| Formula | Symmetry | Theory | Remark | Formation energy [eV/atom] |
|---|---|---|---|---|
| cubic Li1 Ru2 Ta1 | Fm-3m, #225 | PBE | - | -0.18 |
| monoclinic ordered Hg0.6Zn0.4S0.6Se0.4 | Cm, #8 | PET-OMat-S (machine-learned potential) | - | -0.38 |
| monoclinic Ag1 I4 Sc1 | P2/m, #10 | r²SCAN+rVV10 | - | -1.28 |
| triclinic ordered Si1.25Ge1.75N4 | P1, #1 | PBEsol | doubtful: it includes the strain energy of another functional's geometry | -0.64 |
| cubic Co6 Ni17 Zr6 | Fm-3m, #225 | PBE | - | -0.31 |
| monoclinic ordered In0.5Al1.5O3 | Cm, #8 | PBEsol | doubtful: it includes the strain energy of another functional's geometry | -2.58 |
| orthorhombic Co4 Ge4 Tb3 | Fmm2, #42 | PBE | - | -0.58 |
| Cs2NaAgF6 | Fm-3m | WC | - | -2.13 |